titanium telluride TiTe2 [P63mc, no. 186] by HSE06+D3(BJ) -> near-Fermi-level density of states (DOS, window half-width ≈ 0.2 eV) 0.314 states/eV per atom
ScPtAgIn intermetallic [F-43m, no. 216] by r2SCAN -> heat of formation -0.72 eV per atom
Sr4PSbI2 [P2/m, no. 10] by SCAN (remark: doubtful: it includes the strain energy of another functional's geometry) -> heat of formation -1.64 eV per atom
W4MoS6Te4 [Cm, no. 8], nanosheet, 1 layer by rVV10 (remark: doubtful) -> direction-averaged hole mass mh (harmonic mean) 0.580 mₑ